{"compound": "Li2NbVOs2Ge2", "space_group": "P-4m2", "method": "r²SCAN", "hole effective mass in the ab plane [m0]": 0.53, "effective mass of holes in the c direction [m0]": 0.42}